Computed values

PET-OMat-S (machine-learned potential) run on Sn4S5Te3 (R3m) finished: arithmetic mean of the Voigt and Reuss shear moduli = 16.24 GPa, Young's modulus (Voigt–Reuss–Hill average) = 41.99 GPa, elastic stiffness coefficient c11 = 57.76 GPa, elastic stiffness coefficient c12 = 28.01 GPa, elastic stiffness coefficient c13 = 19.31 GPa, elastic stiffness coefficient c33 = 55.78 GPa
PET-OMat-S (machine-learned potential) run on WGeSi (#107) finished: arithmetic mean of the Voigt and Reuss shear moduli = 138.2 GPa, Young's modulus (Voigt–Reuss–Hill average) = 333.1 GPa, elastic stiffness coefficient c11 = 325.9 GPa, elastic stiffness coefficient c12 = 136.8 GPa, elastic stiffness coefficient c13 = 91.96 GPa, elastic stiffness coefficient c33 = 404.0 GPa
GGA-PBE run on Sc2AlN3 (#71) finished: arithmetic mean of the Voigt and Reuss shear moduli = 148.0 GPa, Young's modulus (Voigt–Reuss–Hill average) = 358.9 GPa
PET-OMat-S (machine-learned potential) run on Mo8MnCoPt2Ni4 (#139) finished: arithmetic mean of the Voigt and Reuss shear moduli = 93.50 GPa, Young's modulus (Voigt–Reuss–Hill average) = 247.8 GPa, highest Γ-point phonon frequency of the simulation cell = 267.9 cm⁻¹, mixing energy relative to Mo4CoPtNi2 and Mo4MnPtNi2 in the P4/mmm structure = -1.968 meV/atom
MACE-MPA-0 (machine-learned potential) run on TaWMo2P4 (#38) finished: arithmetic mean of the Voigt and Reuss shear moduli = 140.3 GPa, Young's modulus (Voigt–Reuss–Hill average) = 352.2 GPa, ν_VRH = 0.256
PET-OMat-S (machine-learned potential) run on IrCo2Al (#71) finished: arithmetic mean of the Voigt and Reuss shear moduli = 83.15 GPa, Young's modulus (Voigt–Reuss–Hill average) = 217.7 GPa, ν_VRH = 0.309, aggregate compressional wave velocity V_P = 5.201 km/s, transverse elastic wave velocity in the polycrystal = 2.733 km/s, Debye temperature from elastic constants = 391.4 K
MEAM (force field) run on Si3C5 (#215) finished: arithmetic mean of the Voigt and Reuss shear moduli = 168.2 GPa, Young's modulus (Voigt–Reuss–Hill average) = 389.9 GPa, alloy formation energy referenced to the Fd-3m phases of silicon and carbon = -128.1 meV/atom, ν_VRH = 0.159, Vickers hardness predicted by an empirical model = 25.39 GPa, aggregate compressional wave velocity V_P = 10.85 km/s
PET-OMat-S (machine-learned potential) run on beta-Sn3N4 finished: arithmetic mean of the Voigt and Reuss shear moduli = 29.67 GPa, Young's modulus (Voigt–Reuss–Hill average) = 81.65 GPa, elastic stiffness coefficient c11 = 148.2 GPa, elastic stiffness coefficient c12 = 99.36 GPa, elastic stiffness coefficient c13 = 64.47 GPa, elastic stiffness coefficient c33 = 240.3 GPa; vs experiment: Sn3N4 (γ, spinel, Fd-3m): shear modulus = 64 GPa (nanoindentation)